Cr3Ni2C (space group P4132), (111) surface by DFT (r2SCAN) -> surface energy σ 2.44 J m⁻²